Task: estimate the GGA-PBEsol result for PtPb$_4$ in Ccce (lattice parameters set to PtSn$_4$ values).
Answer: average DOS within approximately ±0.2 eV of the Fermi level 0.340 states/eV per atom

Q: What does GGA-PBE give for TaWS$_3$Se in P3m1?
A: The average DOS within approximately ±0.2 eV of the Fermi level is 0.425 states/eV per atom.

Q: What does rev-vdW-DF2 give for Li$_3$Ga in Fm$\bar{3}$m ([111] axis strained by +1%, remaining dimensions unchanged)?
A: The average DOS within approximately ±0.2 eV of the Fermi level is 0.403 states/eV per atom and the mean carrier speed at the Fermi energy is 8.019 10⁵ m/s.

Q: What does MS2 give for ZrCrN$_2$ in P4/mmm?
A: The average DOS within approximately ±0.2 eV of the Fermi level is 0.326 states/eV per atom, the mean carrier speed at the Fermi energy is 6.029 10⁵ m/s, the spin polarization ratio near the Fermi energy is -1.16 % and the highest spin magnetic moment among all atomic sites is 2.576 μ_B.

Task: estimate the GGA-PBEsol result for VCrP$_8$ in C2.
Answer: average DOS within approximately ±0.2 eV of the Fermi level 0.304 states/eV per atom

Q: What does revTPSS give for β-Sn in I41/amd?
A: The average DOS within approximately ±0.2 eV of the Fermi level is 0.479 states/eV per atom and the mean carrier speed at the Fermi energy is 12.78 10⁵ m/s.

Task: estimate the GGA-PBE result for an isolated sheet of HfSnSe$_2$Te$_2$ (isotropic in-plane strain of -1.5%).
Answer: average DOS within approximately ±0.2 eV of the Fermi level 0.256 states/eV per atom and average in-plane stress (tensile positive) -1.015 N/m

Task: estimate the GGA-PBE result for PdNi$_3$Ge$_2$Si$_2$ in Pm (under 10 GPa pressure).
Answer: average DOS within approximately ±0.2 eV of the Fermi level 0.267 states/eV per atom

Q: What does DFT-LDA give for TaMo$_3$CN in Cm?
A: The average DOS within approximately ±0.2 eV of the Fermi level is 0.574 states/eV per atom.

Q: What does GGA-PBE give for Ni$_3$In$_2$S$_2$ shandite (-1.5% uniaxial deformation along [0001])?
A: The average DOS within approximately ±0.2 eV of the Fermi level is 0.477 states/eV per atom, the energy difference ΔE with respect to the unstrained lattice is 1.295 meV atom⁻¹ and the stress along the uniaxial loading direction (positive for tension) is -1.639 GPa.

Q: What does r²SCAN give for TiSi in Cmmm (+1.6% biaxial strain in the (010) plane, other dimensions held)?
A: The average DOS within approximately ±0.2 eV of the Fermi level is 0.519 states/eV per atom, the energy difference ΔE with respect to the unstrained lattice is 7.759 meV atom⁻¹ and the half-trace of the in-plane stress tensor (compression negative) is 5.327 GPa.

Task: estimate the TPSS result for Ti$_3$ZrSi$_4$ in Pmmm.
Answer: average DOS within approximately ±0.2 eV of the Fermi level 0.555 states/eV per atom

Q: What does GGA-PBEsol give for PtTaRu$_2$ in Fm$\bar{3}$m?
A: The average DOS within approximately ±0.2 eV of the Fermi level is 1.297 states/eV per atom and the mean carrier speed at the Fermi energy is 3.038 10⁵ m/s.

Q: What does GGA-PBE give for MnP-type vanadium monoarsenide (+2% equibiaxial strain in (010))?
A: The average DOS within approximately ±0.2 eV of the Fermi level is 0.630 states/eV per atom, the energy difference ΔE with respect to the unstrained lattice is 9.436 meV atom⁻¹ and the half-trace of the in-plane stress tensor (compression negative) is 4.835 GPa.

Q: What does DFT-LDA give for RbCuAlN$_2$ in P$\bar{4}$m2 (+0.5% equibiaxial strain in (001))?
A: The average DOS within approximately ±0.2 eV of the Fermi level is 0.680 states/eV per atom and the highest spin magnetic moment among all atomic sites is 0.000 μ_B.

Task: estimate the DFT-LDA result for WPBr in P$\bar{6}$m2 (lattice parameters set to WPCl values).
Answer: average DOS within approximately ±0.2 eV of the Fermi level 0.746 states/eV per atom

Q: What does DFT-LDA give for MoReS$_2$Se$_2$ in P$\bar{6}$m2?
A: The average DOS within approximately ±0.2 eV of the Fermi level is 0.553 states/eV per atom and the highest spin magnetic moment among all atomic sites is 0.002 μ_B.

Task: estimate the PW91 result for ZrTa$_2$WC$_4$ in Cmmm (+1% equibiaxial strain in (010)).
Answer: average DOS within approximately ±0.2 eV of the Fermi level 0.316 states/eV per atom

Q: What does rev-vdW-DF2 give for NiC3Sb4 in I-42m (at 4 GPa)?
A: The average DOS within approximately ±0.2 eV of the Fermi level is 0.116 states/eV per atom.

Task: estimate the r²SCAN result for an isolated sheet of TaMoSeTe$_3$ (+1% in-plane uniaxial strain perpendicular to the shortest lattice vector).
Answer: average DOS within approximately ±0.2 eV of the Fermi level 0.628 states/eV per atom, energy difference ΔE with respect to the unstrained lattice 0.839 meV atom⁻¹ and uniaxial stress (tension positive) 0.789 N/m

Task: estimate the r²SCAN result for NbRhCoAg in Pmmm.
Answer: average DOS within approximately ±0.2 eV of the Fermi level 0.234 states/eV per atom and mean carrier speed at the Fermi energy 3.984 10⁵ m/s

Task: estimate the r²SCAN result for CsCl-type RuSi in Pm-3m (remark: doubtful: the k-mesh, or the interpolation on it, may be too coarse).
Answer: average DOS within approximately ±0.2 eV of the Fermi level 0.118 states/eV per atom

Q: What does GGA-PBE give for Na2ScBiSb in P4/nmm (+1.6% biaxial strain in the (001) plane)?
A: The average DOS within approximately ±0.2 eV of the Fermi level is 0.834 states/eV per atom.

Q: What does GGA-PBE give for MoV4N5 in R-3m (at 8 GPa)?
A: The average DOS within approximately ±0.2 eV of the Fermi level is 0.786 states/eV per atom.